First-principles data

Within r²SCAN+D3(BJ), AlB2N3 [P-4m2] (+1.5% biaxial strain parallel to (001), zero out-of-plane strain) is found to have a strain energy Es of 6.913 meV atom⁻¹ and an average of the two in-plane principal stresses (tension taken as positive) of 10.61 GPa.
Within MS-PBEl, Ba4SrTe5 [R-3m] (uniaxial [0001] strain of +3.6%, laterally clamped) is found to have a strain energy Es of 7.425 meV atom⁻¹ and a uniaxial stress (tension positive) of 1.565 GPa.